First-principles data

SrGeO3 (strontium germanate) in #14 by r2SCAN → mean Bader basin volume (Sr) 16.8 Å³, mean Bader basin volume (Ge) 8.5 Å³, mean Bader basin volume (O) 16.2 Å³
CaPd4Pt2 in #139 by r2SCAN → mean Bader basin volume (Ca) 12.5 Å³, mean Bader basin volume (Pd) 17.4 Å³, mean Bader basin volume (Pt) 18.1 Å³
CaO5SiZr in #15 by r2SCAN → mean Bader basin volume (Ca) 12.6 Å³, mean Bader basin volume (Zr) 9.9 Å³, mean Bader basin volume (Si) 2.8 Å³, mean Bader basin volume (O) 15.4 Å³
Al2MnTi in #123 by r2SCAN → mean Bader basin volume (Ti) 11.7 Å³, mean Bader basin volume (Mn) 16.9 Å³, mean Bader basin volume (Al) 16.1 Å³
Cs2F6GaRb in #225 by r2SCAN → mean Bader basin volume (Cs) 34.8 Å³, mean Bader basin volume (Rb) 23.2 Å³, mean Bader basin volume (Ga) 6.5 Å³, mean Bader basin volume (F) 15.4 Å³
HfV3B4 in Pmm2 by r2SCAN → mean Bader basin volume (Hf) 12.3 Å³, mean Bader basin volume (V) 9.6 Å³, mean Bader basin volume (B) 9.7 Å³
ordered Zr0.25Ti0.75V2 in #8 by r2SCAN → mean Bader basin volume (Zr) 16.0 Å³, mean Bader basin volume (Ti) 12.3 Å³, mean Bader basin volume (V) 16.7 Å³
Al2IrMg in #63 by r2SCAN → mean Bader basin volume (Mg) 6.3 Å³, mean Bader basin volume (Ir) 39.9 Å³, mean Bader basin volume (Al) 10.8 Å³
Rb2GdYS4 in P-3m1 by r²SCAN+rVV10 → mean Bader basin volume (Rb) 27.4 Å³, mean Bader basin volume (Gd) 16.8 Å³, mean Bader basin volume (Y) 14.7 Å³, mean Bader basin volume (S) 32.9 Å³
GaPdRh2Sc4 in #166 by r2SCAN → mean Bader basin volume (Sc) 10.7 Å³, mean Bader basin volume (Rh) 25.6 Å³, mean Bader basin volume (Pd) 23.4 Å³, mean Bader basin volume (Ga) 22.2 Å³
SrZn2AlGe in I4mm by r2SCAN → mean Bader basin volume (Sr) 18.9 Å³, mean Bader basin volume (Zn) 20.0 Å³, mean Bader basin volume (Al) 15.1 Å³, mean Bader basin volume (Ge) 27.8 Å³
CaO6Pb2W in #14 by r2SCAN → mean Bader basin volume (Ca) 11.2 Å³, mean Bader basin volume (Pb) 20.4 Å³, mean Bader basin volume (W) 8.6 Å³, mean Bader basin volume (O) 13.5 Å³
C3H4EuN4O3 in #14 by r²SCAN+rVV10 → mean Bader basin volume (Eu) 18.2 Å³, mean Bader basin volume (C) 5.6 Å³, mean Bader basin volume (O) 16.5 Å³, mean Bader basin volume (N) 17.8 Å³, mean Bader basin volume (H) 3.0 Å³
C13H14O5 in #4 by r²SCAN+rVV10 → mean Bader basin volume (C) 8.6 Å³, mean Bader basin volume (H) 6.0 Å³, mean Bader basin volume (O) 14.0 Å³
VSi2 (vanadium disilicide) in #139 by r2SCAN → mean Bader basin volume (V) 9.6 Å³, mean Bader basin volume (Si) 14.0 Å³
Ba3In2Sn9 in #71 by r2SCAN → mean Bader basin volume (Ba) 29.7 Å³, mean Bader basin volume (In) 28.0 Å³, mean Bader basin volume (Sn) 33.5 Å³
S3Ti8 in #12 by r2SCAN → mean Bader basin volume (Ti) 13.7 Å³, mean Bader basin volume (S) 19.1 Å³
IrRhSi4Y2 in #38 by r2SCAN → mean Bader basin volume (Y) 15.2 Å³, mean Bader basin volume (Rh) 21.7 Å³, mean Bader basin volume (Ir) 25.9 Å³, mean Bader basin volume (Si) 16.1 Å³
In12RhY4 in #229 by r2SCAN → mean Bader basin volume (Y) 17.8 Å³, mean Bader basin volume (Rh) 21.8 Å³, mean Bader basin volume (In) 26.1 Å³
In2Rh4ScZn in #123 by r2SCAN → mean Bader basin volume (Sc) 9.7 Å³, mean Bader basin volume (Rh) 18.4 Å³, mean Bader basin volume (Zn) 11.6 Å³, mean Bader basin volume (In) 14.9 Å³
MoTiV4 in #11 by r2SCAN → mean Bader basin volume (Ti) 11.2 Å³, mean Bader basin volume (V) 13.8 Å³, mean Bader basin volume (Mo) 21.1 Å³
GeLaPt in #187 by r2SCAN → mean Bader basin volume (La) 21.5 Å³, mean Bader basin volume (Pt) 26.6 Å³, mean Bader basin volume (Ge) 20.8 Å³
BiFO4Tc in #12 by r2SCAN → mean Bader basin volume (Bi) 16.4 Å³, mean Bader basin volume (Tc) 12.9 Å³, mean Bader basin volume (O) 16.7 Å³, mean Bader basin volume (F) 16.5 Å³
Fe2RuTa in #216 by r2SCAN → mean Bader basin volume (Ta) 13.3 Å³, mean Bader basin volume (Fe) 12.0 Å³, mean Bader basin volume (Ru) 17.6 Å³